Calculated properties

amorphous SiO2 with 4.1 F per nm², etch step (*O)2SiF2 + CF3(g) → (*O)SiF2• + *OCF3 (CF3• breaking the Si-O back bond, from the O side), at a site with one Si that starts bonded to F at 1.56, F at 1.58, O at 1.60 and O at 1.61 Å, whose 1.61 Å bond breaks, 1.45 nm² cell / HSE06-D3(BJ)//r2SCAN+rVV10 (remark: not checked against measurements; one patch of a glass that a learned potential made; one site of one small amorphous model; the surface is metastable, as it has a lower form) / E_ads of the reactant (negative if bound): -0.21 eV / energy of the product state with respect to the non-interacting reactants: 1.78 eV / reaction energy ΔE at the best site identified (product minus isolated reactants): 1.40 eV
GaAs(110) clean surface, reaction H2 → H* + H* (dissociative adsorption), 1.35 nm² slab cell / HSE06-D3(BJ)//r2SCAN+rVV10 (remark: not checked against measurements) / reactant adsorption energy (negative if bound): -0.11 eV / overall reaction energy, from the separated reactants to the product: 0.35 eV / ΔE_rxn from the separated reactants to the product, at the most favourable site found: -0.22 eV
unpassivated Ge(111)-2×2 surface with germanium adatoms, reaction SiCl4(g) → SiCl3* + Cl* (dissociative adsorption; SiCl3 goes to the Ge rest atom and Cl to the Ge adatom) at an adatom and the nearest rest atom (bare Ge and bare Ge), 1.66 nm² slab cell / rev-vdW-DF2//r2SCAN+rVV10 (remark: not checked against measurements) / reactant adsorption energy (negative if bound): -0.44 eV / overall reaction energy, from the separated reactants to the product: -1.04 eV
hydroxylated α-Al2O3(0001), with 15.3 bridging OH per nm², reaction O-H* + Sb(OEt)3 → O-Sb(OEt)2* + EtOH (first ligand exchange), 1.37 nm² cell / RPBE//r2SCAN+rVV10 (remark: not checked against measurements) / reactant adsorption energy (negative if bound): 0.22 eV / ΔE_rxn from the separated reactants to the separated products: 0.42 eV / reaction energy for the lowest-energy site found, between separated reactants and separated products: 0.15 eV / energy of the adsorbed products relative to the separated reactants, before desorption: 1.02 eV / energy needed to release the adsorbed product into the gas phase: -0.60 eV
Si(111), with one OH on each top Si atom, etch step (*Si)3Si(OH) + H2O(g) → (*Si)2Si(OH)2 + *SiH (H2O breaking the Si-Si back bond), 1.15 nm² cell / r2SCAN+rVV10 (remark: not checked against measurements) / E_ads of the reactant (negative if bound): -0.84 eV / energy of the product state with respect to the non-interacting reactants: -0.52 eV
β-Si3N4(0001) (NH2: 6.0 nm⁻², NH: 6.0 nm⁻²), etch step (*N)2(*NH)SiH + HCl(g) → (*N)2(*NH)SiCl + H2(g) (HCl replacing H), periodic slab with a lateral area of 1.50 nm² / HSE06-D3(BJ)//r2SCAN+rVV10 with a CCSD(T) cluster correction (remark: not checked against measurements; a proton is already shared or passed in the adsorbed state) / E_ads of the reactant (negative if bound): -0.98 eV
adsorbate-free InP(110), reaction GaCl3(g) → GaCl2* + Cl* (dissociative adsorption; GaCl2 goes to the P atom and Cl to the In atom) at two top atoms that face each other across a trough (bare In and bare P), 1.47 nm² slab cell / HSE06-D3(BJ)//r2SCAN+rVV10 (remark: not checked against measurements) / reactant adsorption energy (negative if bound): -2.71 eV / ΔE_rxn from the separated reactants to the product, at the most favourable site found: -1.02 eV
hydroxylated anatase TiO2(001), with 4.7 terminal OH per nm², reaction O-H* + TiCp(NMe2)3 → O-Ti(NMe2)3* + CpH (first ligand exchange), 1.28 nm² cell / RPBE//r2SCAN+rVV10 (remark: not checked against measurements; charge probably enters the slab's conduction band, so it's sensitive to the k-mesh and method) / reactant adsorption energy (negative if bound): 0.36 eV